Calculated properties

When low-temperature phase BiMn is calculated with rSCAN, the magnetic moment per atom is 2.0 μB/atom. In the lab, it shows a saturation moment per atom of 1.98 μB (0 K).
We ran GGA-PBEsol on monoclinic CrPd3Co2O6 (chromium palladium cobalt oxide) (C2/m, No. 12) (-1.5% biaxial strain in the (001) plane) and found that its magnetic moment per atom is 0.2 μB/atom.
When tetragonal Na2LiCrO3 (sodium lithium chromium oxide) (P4_2/mnm, No. 136) is calculated with r²SCAN, the magnetic moment per atom is 0.0 μB/atom.
When tetragonal Fe2CoNi intermetallic (P4/mmm, No. 123) (+1% biaxial strain in the (100) plane) is calculated with GGA-PBEsol, the magnetic moment per atom is 1.9 μB/atom.
We ran r²SCAN on tetragonal FeS (iron sulfide) (P4/nmm, No. 129) (remark: not the ground state; doubtful: it relaxed to a cell whose proportions differ from the given one's by over 8%) and found that its magnetic moment per atom is 1.9 μB/atom.
We ran LDA on WVSeTe3 (P3m1) and found that its magnetic moment per atom is 0.1 μB/atom.
We ran GGA-PBE on orthorhombic FeIrNi2 intermetallic (Pmm2, No. 25) (+1.5% uniaxial strain along [010], other dimensions held) and found that its magnetic moment per atom is 1.1 μB/atom.
We ran GGA-PBEsol on tetragonal Fe4Co3Ni intermetallic (P4/mmm, No. 123) and found that its magnetic moment per atom is 2.1 μB/atom.
When tetragonal Cl2EuO2Sn (P4mm, No. 99) is calculated with GGA-PBEsol, the magnetic moment per atom is 1.1 μB/atom.
When Ca2CrOF6 (Cc) is calculated with r²SCAN, the magnetic moment per atom is 0.2 μB/atom.
We ran LDA on CoGa2Te4 (P-42m) and found that its magnetic moment per atom is 0.0 μB/atom.
We ran SCAN on monoclinic FeCo2Pt intermetallic (C2/m, No. 12) and found that its magnetic moment per atom is 1.8 μB/atom.